* buckhornite (Pb₂BiAuTe₂S₃): r2SCAN+rVV10 V_zz(Te) -51.0 ×10²¹ V/m², tellurium electric field gradient (EFG) asymmetry parameter 0.20
* rubidium tetrabromoaurate (P2₁/c, No. 14): r2SCAN+rVV10 V_zz(Rb) -1.89 ×10²¹ V/m², rubidium electric field gradient (EFG) asymmetry parameter 0.75, absolute value of eQV_zz/h at the rubidium nucleus 6.09 MHz, highest zero-field quadrupole resonance frequency of the Rb nuclei 3.32 MHz
* Na₃AlV₂O₈ (sodium aluminum vanadium oxide) (P-3m1, No. 164): r2SCAN meta-GGA V_zz(Al) -0.26 ×10²¹ V/m², aluminum electric field gradient (EFG) asymmetry parameter 0.00, absolute value of eQV_zz/h at the aluminum nucleus 0.932 MHz, highest zero-field quadrupole resonance frequency of the Al nuclei 0.280 MHz, V_zz(V) -4.71 ×10²¹ V/m², vanadium electric field gradient (EFG) asymmetry parameter 0.00
* Ca3RhGe3 (Cmcm): r2SCAN meta-GGA V_zz(Rh) -3.49 ×10²¹ V/m², rhodium electric field gradient (EFG) asymmetry parameter 0.90
* Y-Pd-Ag compound Y₈Pd₂Ag (C2/m, No. 12): r2SCAN meta-GGA V_zz(Pd) -11.5 ×10²¹ V/m², palladium electric field gradient (EFG) asymmetry parameter 0.66, absolute value of eQV_zz/h at the palladium nucleus 183 MHz, highest zero-field quadrupole resonance frequency of the Pd nuclei 51.3 MHz, V_zz(Ag) -1.95 ×10²¹ V/m², silver electric field gradient (EFG) asymmetry parameter 0.09
* LaIr₆Ge₄ (lanthanum iridium germanide) (P-6m2, No. 187): r2SCAN meta-GGA V_zz(La) -7.24 ×10²¹ V/m², lanthanum electric field gradient (EFG) asymmetry parameter 0.00, absolute value of eQV_zz/h at the lanthanum nucleus 36.1 MHz, highest zero-field quadrupole resonance frequency of the La nuclei 7.73 MHz
* ZnSnP₂O₇ (P-1, No. 2): r2SCAN meta-GGA V_zz(Zn) 7.92 ×10²¹ V/m², zinc electric field gradient (EFG) asymmetry parameter 0.34, absolute value of eQV_zz/h at the zinc nucleus 23.4 MHz, highest zero-field quadrupole resonance frequency of the Zn nuclei 6.86 MHz, V_zz(Sn) -17.7 ×10²¹ V/m², tin electric field gradient (EFG) asymmetry parameter 0.60
* MgV₄O₄(PO₄)₄ (P-1, No. 2): r2SCAN+U V_zz(Mg) 0.82 ×10²¹ V/m², magnesium electric field gradient (EFG) asymmetry parameter 0.55, absolute value of eQV_zz/h at the magnesium nucleus 3.94 MHz, highest zero-field quadrupole resonance frequency of the Mg nuclei 1.12 MHz
* BiClF8 (P-1): r2SCAN+rVV10 V_zz(Cl) -76.9 ×10²¹ V/m², chlorine electric field gradient (EFG) asymmetry parameter 0.21, absolute value of eQV_zz/h at the chlorine nucleus 152 MHz, highest zero-field quadrupole resonance frequency of the Cl nuclei 76.6 MHz
* InGaF4 (C2/m): r2SCAN meta-GGA V_zz(In) -3.38 ×10²¹ V/m², indium electric field gradient (EFG) asymmetry parameter 0.41, absolute value of eQV_zz/h at the indium nucleus 63.1 MHz, highest zero-field quadrupole resonance frequency of the In nuclei 10.4 MHz, V_zz(Ga) -6.50 ×10²¹ V/m², gallium electric field gradient (EFG) asymmetry parameter 0.02
* K₂(BF₄)F₂ (Cm, No. 8): r2SCAN meta-GGA V_zz(B) -0.29 ×10²¹ V/m², boron electric field gradient (EFG) asymmetry parameter 0.44, absolute value of eQV_zz/h at the boron nucleus 0.287 MHz, highest zero-field quadrupole resonance frequency of the B nuclei 0.148 MHz
* La2Ni2SbAs (P-6m2): r2SCAN meta-GGA V_zz(La) -2.90 ×10²¹ V/m², lanthanum electric field gradient (EFG) asymmetry parameter 0.00, absolute value of eQV_zz/h at the lanthanum nucleus 14.4 MHz, highest zero-field quadrupole resonance frequency of the La nuclei 3.09 MHz, V_zz(Sb) -0.81 ×10²¹ V/m², antimony electric field gradient (EFG) asymmetry parameter 0.00
* NaCa3Sb2H (Immm): r2SCAN+rVV10 V_zz(Na) 0.25 ×10²¹ V/m², sodium electric field gradient (EFG) asymmetry parameter 0.97, absolute value of eQV_zz/h at the sodium nucleus 0.626 MHz, highest zero-field quadrupole resonance frequency of the Na nuclei 0.359 MHz, V_zz(Sb) 2.76 ×10²¹ V/m², antimony electric field gradient (EFG) asymmetry parameter 0.16
* Cs₄OBr₂ (I4/mmm, No. 139): r2SCAN+rVV10 V_zz(O) 1.09 ×10²¹ V/m², oxygen electric field gradient (EFG) asymmetry parameter 0.00, absolute value of eQV_zz/h at the oxygen nucleus 0.675 MHz, highest zero-field quadrupole resonance frequency of the O nuclei 0.202 MHz, V_zz(Br) -2.88 ×10²¹ V/m², bromine electric field gradient (EFG) asymmetry parameter 0.00
* GeSeCl2 (Pnna): r2SCAN+rVV10 V_zz(Ge) -3.94 ×10²¹ V/m², germanium electric field gradient (EFG) asymmetry parameter 0.77, absolute value of eQV_zz/h at the germanium nucleus 18.7 MHz, highest zero-field quadrupole resonance frequency of the Ge nuclei 2.96 MHz, V_zz(Se) -48.6 ×10²¹ V/m², selenium electric field gradient (EFG) asymmetry parameter 0.31
* Rh-Sn-Bi compound Rh₂SnBi (P-6m2, No. 187): r2SCAN meta-GGA V_zz(Rh) -7.28 ×10²¹ V/m², rhodium electric field gradient (EFG) asymmetry parameter 0.00, V_zz(Sn) 9.62 ×10²¹ V/m², tin electric field gradient (EFG) asymmetry parameter 0.00, V_zz(Bi) 20.0 ×10²¹ V/m², bismuth electric field gradient (EFG) asymmetry parameter 0.00